First-principles data

gaseous FeF, name: iron monofluoride by ωB97M-V//ωB97X-D3(BJ) -> Fe 4s share of the extra electron's orbital in the relaxed anion 79 %, Fe 3d share of the extra electron's orbital in the relaxed anion 12 %, share of the extra electron's orbital in the relaxed anion that lies outside the free atoms' occupied shells 8 %, root-mean-square radius of the extra electron's orbital in the relaxed anion 2.1 Å
gaseous Fe(PF3), name: (trifluorophosphine)iron by ωB97M-V//ωB97X-D3(BJ) -> Fe 4s share of the extra electron's orbital in the relaxed anion 71 %, Fe 3d share of the extra electron's orbital in the relaxed anion 20 %, share of the extra electron's orbital in the relaxed anion that lies outside the free atoms' occupied shells 6 %, root-mean-square radius of the extra electron's orbital in the relaxed anion 2.0 Å